With DFT-PBEsol, we obtain for SrMnNiGe2 in C2 a cell volume per atom of 17.5 Å3/atom.
Calculations on Rb2CdPbTe4 in P4/nbm with PET-OMat-S (machine-learned potential) yield a bulk modulus K of 17 GPa.
With RPA@r2SCAN, we obtain for ZrPtGe4 in P2/m (remark: doubtful: it includes the strain energy of another functional's geometry) a ΔH_f of -0.04 eV atom⁻¹.
Calculations on ScBiO4 in Cmmm (biaxial ε_∥ = +0.5%, (010) plane) with DFT-r2SCAN yield an E_onset (α = 10 μm⁻¹) of 2.498 eV, an optical reflectivity at a wavelength of 589 nm of 19.04 %, a refractive index at 589 nm of 2.499, an extinction coefficient at 589 nm of 0.320, a refractive index at 193 nm of 2.465 and an extinction coefficient at 193 nm of 1.503.